{"formula": "Ag2MnSO6", "sg": "R3", "xc": "GGA-PBEsol", "volume [Å³ per atom]": 11.0}